Computed values

Mo1 Nb2 Se6 (space group C2/m) | r2SCAN+rVV10 | Drude plasma energy ħΩ_p 1.69 eV | root-mean-square Fermi velocity 2.89 ×10⁵ m/s | ρ$_0$ × λ 54.7 ×10⁻¹⁶ Ω m² | plasma frequency along the direction where it is lowest 0.98 eV | largest principal plasma frequency 2.46 eV | best-axis ρλ 28.9 ×10⁻¹⁶ Ω m²
Be2 Ir1 (space group Cmcm) | r²SCAN | Drude plasma energy ħΩ_p 5.90 eV | root-mean-square Fermi velocity 8.60 ×10⁵ m/s | ρ$_0$ × λ 12.6 ×10⁻¹⁶ Ω m² | plasma frequency along the direction where it is lowest 4.57 eV | largest principal plasma frequency 7.91 eV | best-axis ρλ 7.56 ×10⁻¹⁶ Ω m²
Ca8As5Se (space group I-4) | r2SCAN+rVV10 | Drude plasma energy ħΩ_p 1.65 eV | root-mean-square Fermi velocity 2.38 ×10⁵ m/s | ρ$_0$ × λ 46.7 ×10⁻¹⁶ Ω m² | plasma frequency along the direction where it is lowest 1.65 eV | largest principal plasma frequency 1.66 eV | best-axis ρλ 46.2 ×10⁻¹⁶ Ω m²
Y3NiAg2In3 (space group P-62m) | r²SCAN | Drude plasma energy ħΩ_p 3.60 eV | root-mean-square Fermi velocity 4.42 ×10⁵ m/s | ρ$_0$ × λ 17.9 ×10⁻¹⁶ Ω m² | plasma frequency along the direction where it is lowest 2.66 eV | largest principal plasma frequency 4.98 eV | best-axis ρλ 9.42 ×10⁻¹⁶ Ω m²
NiPdAs (space group P-62m) | r²SCAN | Drude plasma energy ħΩ_p 3.99 eV | root-mean-square Fermi velocity 3.69 ×10⁵ m/s | ρ$_0$ × λ 12.8 ×10⁻¹⁶ Ω m² | plasma frequency along the direction where it is lowest 3.94 eV | largest principal plasma frequency 4.11 eV | best-axis ρλ 12.0 ×10⁻¹⁶ Ω m²
Mg3 Sn5 (space group P4/mmm) | r²SCAN | Drude plasma energy ħΩ_p 7.84 eV | root-mean-square Fermi velocity 11.3 ×10⁵ m/s | ρ$_0$ × λ 9.93 ×10⁻¹⁶ Ω m² | plasma frequency along the direction where it is lowest 5.70 eV | largest principal plasma frequency 8.72 eV | best-axis ρλ 8.30 ×10⁻¹⁶ Ω m²
C5 Rh3 Sr4 (space group C2/m) | r²SCAN | Drude plasma energy ħΩ_p 1.95 eV | root-mean-square Fermi velocity 3.40 ×10⁵ m/s | ρ$_0$ × λ 47.4 ×10⁻¹⁶ Ω m² | plasma frequency along the direction where it is lowest 0.35 eV | largest principal plasma frequency 3.07 eV | best-axis ρλ 19.8 ×10⁻¹⁶ Ω m²
Ca1 Ni4 Si4 Y1 (space group P4/mmm) | r²SCAN | Drude plasma energy ħΩ_p 4.74 eV | root-mean-square Fermi velocity 4.86 ×10⁵ m/s | ρ$_0$ × λ 11.2 ×10⁻¹⁶ Ω m² | plasma frequency along the direction where it is lowest 4.58 eV | largest principal plasma frequency 4.81 eV | best-axis ρλ 10.4 ×10⁻¹⁶ Ω m²
Ir1 Ni9 Zn2 (space group P4/mmm) | r²SCAN | Drude plasma energy ħΩ_p 4.46 eV | root-mean-square Fermi velocity 3.28 ×10⁵ m/s | ρ$_0$ × λ 9.64 ×10⁻¹⁶ Ω m² | plasma frequency along the direction where it is lowest 3.95 eV | largest principal plasma frequency 4.69 eV | best-axis ρλ 8.37 ×10⁻¹⁶ Ω m²
Au4 Cu1 Ga2 (space group R$\bar{3}$m) | r²SCAN | Drude plasma energy ħΩ_p 7.31 eV | root-mean-square Fermi velocity 10.8 ×10⁵ m/s | ρ$_0$ × λ 10.5 ×10⁻¹⁶ Ω m² | plasma frequency along the direction where it is lowest 6.05 eV | largest principal plasma frequency 7.86 eV | best-axis ρλ 9.38 ×10⁻¹⁶ Ω m²
La2 Pd1 Si3 (space group P6/mmm) | r²SCAN | Drude plasma energy ħΩ_p 2.95 eV | root-mean-square Fermi velocity 3.78 ×10⁵ m/s | ρ$_0$ × λ 22.5 ×10⁻¹⁶ Ω m² | plasma frequency along the direction where it is lowest 2.94 eV | largest principal plasma frequency 2.95 eV | best-axis ρλ 21.5 ×10⁻¹⁶ Ω m²
Ag4 Ca1 In2 Mg1 (space group R$\bar{3}$m) | r²SCAN | Drude plasma energy ħΩ_p 6.07 eV | root-mean-square Fermi velocity 9.00 ×10⁵ m/s | ρ$_0$ × λ 13.2 ×10⁻¹⁶ Ω m² | plasma frequency along the direction where it is lowest 5.67 eV | largest principal plasma frequency 6.26 eV | best-axis ρλ 12.5 ×10⁻¹⁶ Ω m²
Au1 Fe3 Pd4 (space group Pmma) | r²SCAN | Drude plasma energy ħΩ_p 4.86 eV | root-mean-square Fermi velocity 5.05 ×10⁵ m/s | ρ$_0$ × λ 14.5 ×10⁻¹⁶ Ω m² | plasma frequency along the direction where it is lowest 4.69 eV | largest principal plasma frequency 5.02 eV | best-axis ρλ 12.4 ×10⁻¹⁶ Ω m²
MgRuGa (space group Pmmm) | r²SCAN | Drude plasma energy ħΩ_p 5.12 eV | root-mean-square Fermi velocity 7.28 ×10⁵ m/s | ρ$_0$ × λ 14.6 ×10⁻¹⁶ Ω m² | plasma frequency along the direction where it is lowest 4.02 eV | largest principal plasma frequency 6.74 eV | best-axis ρλ 9.49 ×10⁻¹⁶ Ω m²
CoInAs (space group Pmn21) | r²SCAN | Drude plasma energy ħΩ_p 3.05 eV | root-mean-square Fermi velocity 3.98 ×10⁵ m/s | ρ$_0$ × λ 25.7 ×10⁻¹⁶ Ω m² | plasma frequency along the direction where it is lowest 1.68 eV | largest principal plasma frequency 4.59 eV | best-axis ρλ 13.2 ×10⁻¹⁶ Ω m²
Pd4 Si2 Sr3 (space group C2/m) | r²SCAN | Drude plasma energy ħΩ_p 3.18 eV | root-mean-square Fermi velocity 4.30 ×10⁵ m/s | ρ$_0$ × λ 22.7 ×10⁻¹⁶ Ω m² | plasma frequency along the direction where it is lowest 1.67 eV | largest principal plasma frequency 4.03 eV | best-axis ρλ 14.3 ×10⁻¹⁶ Ω m²
C1 Sc1 Se1 Zr1 (space group P$\bar{6}$m2) | r²SCAN | Drude plasma energy ħΩ_p 3.21 eV | root-mean-square Fermi velocity 3.63 ×10⁵ m/s | ρ$_0$ × λ 18.1 ×10⁻¹⁶ Ω m² | plasma frequency along the direction where it is lowest 1.19 eV | largest principal plasma frequency 3.84 eV | best-axis ρλ 13.0 ×10⁻¹⁶ Ω m²
YRhGe2 (space group R-3m) | r²SCAN | Drude plasma energy ħΩ_p 4.62 eV | root-mean-square Fermi velocity 6.04 ×10⁵ m/s | ρ$_0$ × λ 14.6 ×10⁻¹⁶ Ω m² | plasma frequency along the direction where it is lowest 4.07 eV | largest principal plasma frequency 4.87 eV | best-axis ρλ 13.3 ×10⁻¹⁶ Ω m²
Cu3 Pt5 (space group Cmmm) | r²SCAN | Drude plasma energy ħΩ_p 5.32 eV | root-mean-square Fermi velocity 4.54 ×10⁵ m/s | ρ$_0$ × λ 9.09 ×10⁻¹⁶ Ω m² | plasma frequency along the direction where it is lowest 5.07 eV | largest principal plasma frequency 5.44 eV | best-axis ρλ 8.58 ×10⁻¹⁶ Ω m²
Bi1 Ga2 Sr6 (space group Immm) | r²SCAN | Drude plasma energy ħΩ_p 1.58 eV | root-mean-square Fermi velocity 2.95 ×10⁵ m/s | ρ$_0$ × λ 67.1 ×10⁻¹⁶ Ω m² | plasma frequency along the direction where it is lowest 1.18 eV | largest principal plasma frequency 2.16 eV | best-axis ρλ 43.1 ×10⁻¹⁶ Ω m²
Li4AuTl3 (space group P4/mmm) | r²SCAN | Drude plasma energy ħΩ_p 7.51 eV | root-mean-square Fermi velocity 11.5 ×10⁵ m/s | ρ$_0$ × λ 10.6 ×10⁻¹⁶ Ω m² | plasma frequency along the direction where it is lowest 7.10 eV | largest principal plasma frequency 7.71 eV | best-axis ρλ 9.97 ×10⁻¹⁶ Ω m²
ScPd8Al2 (space group Immm) | r²SCAN | Drude plasma energy ħΩ_p 4.12 eV | root-mean-square Fermi velocity 5.62 ×10⁵ m/s | ρ$_0$ × λ 17.6 ×10⁻¹⁶ Ω m² | plasma frequency along the direction where it is lowest 3.75 eV | largest principal plasma frequency 4.42 eV | best-axis ρλ 15.8 ×10⁻¹⁶ Ω m²
Co1 Ga5 V1 (space group P4/mmm) | r²SCAN | Drude plasma energy ħΩ_p 3.75 eV | root-mean-square Fermi velocity 4.23 ×10⁵ m/s | ρ$_0$ × λ 16.2 ×10⁻¹⁶ Ω m² | plasma frequency along the direction where it is lowest 2.67 eV | largest principal plasma frequency 4.19 eV | best-axis ρλ 13.5 ×10⁻¹⁶ Ω m²
Si1 Sn1 Y2 (space group P2$_1$/m) | r²SCAN | Drude plasma energy ħΩ_p 3.47 eV | root-mean-square Fermi velocity 4.95 ×10⁵ m/s | ρ$_0$ × λ 20.9 ×10⁻¹⁶ Ω m² | plasma frequency along the direction where it is lowest 1.62 eV | largest principal plasma frequency 5.20 eV | best-axis ρλ 9.22 ×10⁻¹⁶ Ω m²
Cu1 Hf4 Ir3 (space group I4/mmm) | r²SCAN | Drude plasma energy ħΩ_p 3.91 eV | root-mean-square Fermi velocity 4.36 ×10⁵ m/s | ρ$_0$ × λ 14.9 ×10⁻¹⁶ Ω m² | plasma frequency along the direction where it is lowest 3.72 eV | largest principal plasma frequency 4.00 eV | best-axis ρλ 14.1 ×10⁻¹⁶ Ω m²
Ca1 S8 Ti4 (space group R$\bar{3}$m) | r²SCAN | Drude plasma energy ħΩ_p 1.81 eV | root-mean-square Fermi velocity 2.72 ×10⁵ m/s | ρ$_0$ × λ 42.7 ×10⁻¹⁶ Ω m² | plasma frequency along the direction where it is lowest 1.64 eV | largest principal plasma frequency 2.13 eV | best-axis ρλ 31.7 ×10⁻¹⁶ Ω m²
Ge3 Pt2 Ru1 Sc3 (space group Amm2) | r²SCAN | Drude plasma energy ħΩ_p 3.64 eV | root-mean-square Fermi velocity 4.08 ×10⁵ m/s | ρ$_0$ × λ 16.8 ×10⁻¹⁶ Ω m² | plasma frequency along the direction where it is lowest 1.78 eV | largest principal plasma frequency 5.61 eV | best-axis ρλ 7.95 ×10⁻¹⁶ Ω m²
LaCuZn2 (space group F-43m) | r²SCAN | Drude plasma energy ħΩ_p 3.66 eV | root-mean-square Fermi velocity 5.27 ×10⁵ m/s | ρ$_0$ × λ 20.4 ×10⁻¹⁶ Ω m²
CsCl-type TiRe | r²SCAN | Drude plasma energy ħΩ_p 7.79 eV | root-mean-square Fermi velocity 6.99 ×10⁵ m/s | ρ$_0$ × λ 6.28 ×10⁻¹⁶ Ω m²
Al3 V12 Zn1 (space group Pmmm) | r²SCAN | Drude plasma energy ħΩ_p 2.73 eV | root-mean-square Fermi velocity 1.96 ×10⁵ m/s | ρ$_0$ × λ 14.1 ×10⁻¹⁶ Ω m² | plasma frequency along the direction where it is lowest 2.62 eV | largest principal plasma frequency 2.83 eV | best-axis ρλ 13.0 ×10⁻¹⁶ Ω m²
Hf1 Mn2 W1 (space group Fm$\bar{3}$m) | r²SCAN | Drude plasma energy ħΩ_p 3.25 eV | root-mean-square Fermi velocity 4.36 ×10⁵ m/s | ρ$_0$ × λ 22.6 ×10⁻¹⁶ Ω m²
Mg1 Rh3 (space group Imm2) | r²SCAN | Drude plasma energy ħΩ_p 5.51 eV | root-mean-square Fermi velocity 5.29 ×10⁵ m/s | ρ$_0$ × λ 9.16 ×10⁻¹⁶ Ω m² | plasma frequency along the direction where it is lowest 3.65 eV | largest principal plasma frequency 7.09 eV | best-axis ρλ 5.87 ×10⁻¹⁶ Ω m²